WCoNiSi6 (I4mm), at 6 GPa; optB88-vdW; DOS within ~0.2 eV of E_F: 0.288 states/eV per atom
S4TaW, nanosheet; RPBE; DOS within ~0.2 eV of E_F: 0.402 states/eV per atom